Calculated properties

crystal, system, method, remark, As 4s share of the orbital emptied by vertical ionization [%], F 2p share of the orbital emptied by vertical ionization [%], As 4p share of the orbital emptied by vertical ionization [%], O 2p share of the orbital emptied by vertical ionization [%], root-mean-square radius of the orbital emptied by vertical ionization [Å]
gaseous AsOF2, name: difluorooxoarsenic, ωB97M-V//ωB97X-D3(BJ), spin-contaminated, 29, 27, 25, 15, 1.6